- K₂AgIn₃Se₆ (space group C2/c, monoclinic): r²SCAN+D3 unit-cell parameter a 11.678 Å, b-axis length 11.671 Å, unit-cell edge length c 21.260 Å, lattice parameter β 98.19 °